DFT results

Calculations on a two-dimensional crystal of ordered SnS1.6Se0.4 in C2/m (1L) with r²SCAN+D3(BJ) yield an ionization potential of 6.51 eV.
With hybrid DFT (HSE06), we obtain for the (11-20) face of Li1 Po2 Y1 in R-3m (d_slab = 13.1 Å) a calculated band gap of 1.63 eV.